Simulation summary

* Ru3PtPd2Si3 (Pm): GGA-PBEsol DOS near EF (about ±0.4 eV) 0.703 states/eV per atom
* distrontium copper trioxide (Sr₂CuO₃) (Immm), P(O) (next to 2 Cu), 1 out of 15: HSE (remark: doubtful: the cells may be in different spin or electronic states, so their differences needn't come from the stated change) DOS near EF (about ±0.4 eV) 0.039 states/eV per atom